Computed values

Task: estimate the r2SCAN+rVV10 result for C6H10N2S2 [C2/c].
Answer: shear modulus 7.1 GPa, Young's modulus 18.3 GPa, Poisson ratio 0.28, density 1.50 g/cm³, hydrostatic bulk modulus 13.4 GPa and universal anisotropy index 0.50

Q: What does DFT-r2SCAN give for orthorhombic FeRu3 intermetallic [Pmmn, No. 59]?
A: The shear modulus is 141 GPa, the Young's modulus is 359 GPa, the Poisson ratio is 0.28, the density is 11.4 g/cm³, the hydrostatic bulk modulus is 269 GPa and the universal anisotropy index is 0.04.

Q: What does r2SCAN+rVV10 give for orthorhombic Ba4TeSe2S [Imma, No. 74]?
A: The shear modulus is 22.7 GPa, the Young's modulus is 57.1 GPa, the Poisson ratio is 0.26, the density is 4.86 g/cm³, the hydrostatic bulk modulus is 39.3 GPa and the universal anisotropy index is 1.2.

Q: What does DFT-r2SCAN give for CaLaPd10 [Pmmm]?
A: The shear modulus is 49.9 GPa, the Young's modulus is 133 GPa, the Poisson ratio is 0.33, the density is 9.47 g/cm³, the hydrostatic bulk modulus is 133 GPa and the universal anisotropy index is 0.07.

Q: What does DFT-r2SCAN give for cubic NiZnAs (nickel zinc arsenide) [F-43m, No. 216]?
A: The shear modulus is 31.5 GPa, the Young's modulus is 86.6 GPa, the Poisson ratio is 0.37, the density is 7.47 g/cm³, the hydrostatic bulk modulus is 115 GPa and the universal anisotropy index is 0.11.

Q: What does r2SCAN+rVV10 give for orthorhombic In3PTe3 [Pmn2_1, No. 31]?
A: The shear modulus is 18.2 GPa, the Young's modulus is 46.5 GPa, the Poisson ratio is 0.28, the density is 5.51 g/cm³, the hydrostatic bulk modulus is 34.5 GPa and the universal anisotropy index is 1.1.

Q: What does DFT-r2SCAN give for orthorhombic Y4ScAg3 intermetallic [Pmmm, No. 47]?
A: The shear modulus is 23.9 GPa, the Young's modulus is 63.5 GPa, the Poisson ratio is 0.33, the density is 6.03 g/cm³, the hydrostatic bulk modulus is 61.4 GPa and the universal anisotropy index is 0.88.

Q: What does r2SCAN+rVV10 give for triclinic TeSe2 [P1, No. 1]?
A: The shear modulus is 11.7 GPa, the Young's modulus is 29.6 GPa, the Poisson ratio is 0.27, the density is 5.43 g/cm³, the hydrostatic bulk modulus is 16.8 GPa and the universal anisotropy index is 6.5.

Task: estimate the DFT-r2SCAN result for triclinic GeSi15 [P1, No. 1].
Answer: shear modulus 68.0 GPa, Young's modulus 165 GPa, Poisson ratio 0.21, density 2.52 g/cm³, hydrostatic bulk modulus 95.4 GPa and universal anisotropy index 0.22

Task: estimate the DFT-r2SCAN result for trigonal Sc10Ge6C [P-31m, No. 162].
Answer: shear modulus 71.7 GPa, Young's modulus 171 GPa, Poisson ratio 0.19, density 4.60 g/cm³, hydrostatic bulk modulus 89.4 GPa and universal anisotropy index 0.18

Q: What does DFT-r2SCAN give for FeNi2Rh [P4/mmm]?
A: The shear modulus is 103 GPa, the Young's modulus is 267 GPa, the Poisson ratio is 0.30, the density is 9.65 g/cm³, the hydrostatic bulk modulus is 218 GPa and the universal anisotropy index is 1.2.

Task: estimate the DFT-r2SCAN result for orthorhombic YCo2GaC (yttrium cobalt gallium carbide) [Cmcm, No. 63].
Answer: shear modulus 72.2 GPa, Young's modulus 185 GPa, Poisson ratio 0.28, density 7.01 g/cm³, hydrostatic bulk modulus 140 GPa and universal anisotropy index 0.32

Q: What does DFT-r2SCAN give for orthorhombic Nb8Al intermetallic [Fmmm, No. 69]?
A: The shear modulus is 48.9 GPa, the Young's modulus is 134 GPa, the Poisson ratio is 0.37, the density is 7.98 g/cm³, the hydrostatic bulk modulus is 170 GPa and the universal anisotropy index is 0.06.

Task: estimate the DFT-r2SCAN result for YPdSn2 [P4/nmm].
Answer: shear modulus 28.6 GPa, Young's modulus 77.4 GPa, Poisson ratio 0.35, density 7.67 g/cm³, hydrostatic bulk modulus 84.9 GPa and universal anisotropy index 1.5

Task: estimate the DFT-r2SCAN result for rhombohedral Ag3In3SnS8 (silver indium tin sulfide) [R-3m, No. 166].
Answer: shear modulus 21.8 GPa, Young's modulus 58.9 GPa, Poisson ratio 0.35, density 5.47 g/cm³, hydrostatic bulk modulus 64.7 GPa and universal anisotropy index 1.9

Task: estimate the DFT-r2SCAN result for tetragonal Y3MnGa12 intermetallic [P4/mmm, No. 123].
Answer: shear modulus 35.2 GPa, Young's modulus 90.6 GPa, Poisson ratio 0.29, density 6.57 g/cm³, hydrostatic bulk modulus 71.0 GPa and universal anisotropy index 0.12

Q: What does r2SCAN+rVV10 give for La6P5 [C2/m]?
A: The shear modulus is 37.9 GPa, the Young's modulus is 94.5 GPa, the Poisson ratio is 0.25, the density is 5.04 g/cm³, the hydrostatic bulk modulus is 62.3 GPa and the universal anisotropy index is 0.82.

Q: What does DFT-r2SCAN give for tetragonal tin monophosphide?
A: The shear modulus is 42.2 GPa, the Young's modulus is 105 GPa, the Poisson ratio is 0.24, the density is 5.55 g/cm³, the hydrostatic bulk modulus is 61.7 GPa and the universal anisotropy index is 1.2.
As measured, it has a density of 5.68 g/cm³ (GeP type, tetragonal, high-pressure phase quenched to ambient, powder X-ray diffraction).

Q: What does DFT-r2SCAN give for HfZrPt4Al2 [P-6m2]?
A: The shear modulus is 75.9 GPa, the Young's modulus is 202 GPa, the Poisson ratio is 0.33, the density is 13.4 g/cm³, the hydrostatic bulk modulus is 196 GPa and the universal anisotropy index is 0.13.

Task: estimate the DFT-r2SCAN result for triclinic ZrNa2Ge2O7 [P-1, No. 2].
Answer: shear modulus 37.6 GPa, Young's modulus 97.5 GPa, Poisson ratio 0.30, density 4.06 g/cm³, hydrostatic bulk modulus 78.9 GPa and universal anisotropy index 1.3

Task: estimate the r2SCAN+rVV10 result for tetragonal Ca2Bi intermetallic [I4/mmm, No. 139].
Answer: shear modulus 27.6 GPa, Young's modulus 65.7 GPa, Poisson ratio 0.19, density 4.91 g/cm³, hydrostatic bulk modulus 35.1 GPa and universal anisotropy index 0.13

Q: What does r2SCAN+U give for tetragonal InGeMoO6 [P4_2nm, No. 102]?
A: The shear modulus is 107 GPa, the Young's modulus is 278 GPa, the Poisson ratio is 0.30, the density is 6.35 g/cm³, the hydrostatic bulk modulus is 230 GPa and the universal anisotropy index is 0.96.

Task: estimate the r2SCAN+rVV10 result for monoclinic CrPSe2S2 [C2/m, No. 12].
Answer: shear modulus 19.4 GPa, Young's modulus 48.1 GPa, Poisson ratio 0.24, density 3.85 g/cm³, hydrostatic bulk modulus 25.5 GPa and universal anisotropy index 3.6

Q: What does r2SCAN+rVV10 give for triclinic AgAs2F12 [P-1, No. 2]?
A: The shear modulus is 10.7 GPa, the Young's modulus is 27.8 GPa, the Poisson ratio is 0.30, the density is 4.26 g/cm³, the hydrostatic bulk modulus is 22.9 GPa and the universal anisotropy index is 1.5.